First-principles data

* In3NAs2 (P3m1), at 2 GPa: SCAN+rVV10 DOS within ~0.4 eV of EF 0.106 states/eV per atom
* tetragonal IrMn (P4/mmm, no. 123), +1.2% shear strain between [110] and [001]: BLYP+SOC DOS within ~0.4 eV of EF 0.997 states/eV per atom, largest single-site spin moment (m_max) 2.003 μB, largest absolute orbital contribution to an atom's magnetic moment 0.097 μB
* trigonal TaW4MoAs6 (P3m1, no. 156): optB88-vdW DOS within ~0.4 eV of EF 0.979 states/eV per atom
* hexagonal Fe6In2SnSb (P-6m2, no. 187), spins ferromagnetic: EV93 DOS within ~0.4 eV of EF 0.844 states/eV per atom, spin polarization around the Fermi energy -53.28 %, largest single-site spin moment (m_max) 2.682 μB
* orthorhombic Ca2Y4Au4ZnAgIn6 (Imm2, no. 44): GGA-PBEsol DOS within ~0.4 eV of EF 0.376 states/eV per atom
* Ni2In-type Mn2Sn (P63/mmc, no. 194), spins alternating (11-20) planes: r2SCAN-L DOS within ~0.4 eV of EF 0.865 states/eV per atom, largest single-site spin moment (m_max) 3.171 μB
* triclinic W2Rh2CoAl5 (P-1, no. 2), C2/m order: optPBE-vdW DOS within ~0.4 eV of EF 0.459 states/eV per atom
* tetragonal Ca7Bi3O2 (I4/mmm, no. 139), +2.4% biaxial strain in the (001) plane, other dimensions held: MS-PBEl DOS within ~0.4 eV of EF 0.395 states/eV per atom
* orthorhombic CoIn2 (Fddd, no. 70), -1.5% uniaxial strain along [001]: r2SCAN+SOC (remark: doubtful: the average over energy may be far from the value at the Fermi level itself, and can even change the other way) DOS within ~0.4 eV of EF 0.859 states/eV per atom
* IrSbTe (P21/c): GGA-PBEsol DOS within ~0.4 eV of EF 0.088 states/eV per atom
* Pb4GeSi7 (P3m1), on the lattice of Sn4GeSi7: DFT-LDA DOS within ~0.4 eV of EF 0.280 states/eV per atom
* tetragonal Ru6CoSi7 (P4/mmm, no. 123): HSE DOS within ~0.4 eV of EF 0.150 states/eV per atom, Hill shear modulus 93.03 GPa, modulus of elasticity (Hill average) 251.8 GPa, C11 539.3 GPa, C12 163.8 GPa, C13 149.6 GPa
* trigonal ZrMoGaC (P3m1, no. 156): r²SCAN DOS within ~0.4 eV of EF 0.442 states/eV per atom
* cubic Nb8AlCr3Mo4 (Pm-3m, no. 221), on the lattice of Nb8Ta3AlMo4: DFT-LDA DOS within ~0.4 eV of EF 1.028 states/eV per atom
* tetragonal Mo10B4AsP (I422, no. 97), -2% uniaxial strain along [100]: r2SCAN+D3(BJ) DOS within ~0.4 eV of EF 0.609 states/eV per atom, strain energy 5.462 meV per atom, stress along the uniaxial loading direction (positive for tension) -7.129 GPa
* cubic Mo4Au3O12 (Im-3, no. 204), -1% biaxial strain in the (001) plane: GGA-PBEsol DOS within ~0.4 eV of EF 0.311 states/eV per atom, strain energy 3.749 meV per atom, average in-plane stress (tensile positive) -4.874 GPa
* trigonal NbSi5CGe5 (P3m1, no. 156): GFN1-xTB (tight binding) (remark: doubtful: it relaxed to a cell whose proportions differ from the given one's by over 8%) DOS within ~0.4 eV of EF 0.899 states/eV per atom
* NbMo3Se7Te (P3m1): HSE06+D3(BJ) DOS within ~0.4 eV of EF 0.190 states/eV per atom
* monoclinic NbWSe5 (P21/m, no. 11), +1.6% biaxial strain in the (100) plane: TM DOS within ~0.4 eV of EF 0.202 states/eV per atom
* tetragonal Nb5Si3 (I4/mcm, no. 140), at 4 GPa: r2SCAN+D3(BJ)-ATM DOS within ~0.4 eV of EF 0.384 states/eV per atom
* cubic Cr2As (Fm-3m, no. 225): r²SCAN (remark: not the ground state) DOS within ~0.4 eV of EF 0.760 states/eV per atom, spin polarization around the Fermi energy -12.51 %, largest single-site spin moment (m_max) 3.320 μB [measured: Cr2As (Cu2Sb type, P4/nmm): ordered moment = 1.34 μB (for Cr, site M(II))]
* orthorhombic CaV4O10 (Pmm2, no. 25), spins alternating (100) planes: r²SCAN DOS within ~0.4 eV of EF 0.191 states/eV per atom, spin polarization around the Fermi energy 18.00 %, largest single-site spin moment (m_max) 0.797 μB, ΔE with respect to the FM-initialized state 3.09 meV per V atom
* Nb2Cu3Ni (P63/mmc): GGA-PBEsol DOS within ~0.4 eV of EF 1.012 states/eV per atom
* orthorhombic Ti15Al6Bi2As (Fmmm, no. 69), on the lattice of Ti15In6Bi2As: OFR2 DOS within ~0.4 eV of EF 0.956 states/eV per atom
* rhombohedral Sb4MnSe8 (R-3m, no. 166), +2.4% biaxial strain in the (0001) plane, other dimensions held: GGA-PBEsol DOS within ~0.4 eV of EF 0.423 states/eV per atom, spin polarization around the Fermi energy 14.63 %, largest single-site spin moment (m_max) 3.806 μB, strain energy 9.353 meV per atom, average in-plane stress (tensile positive) 2.385 GPa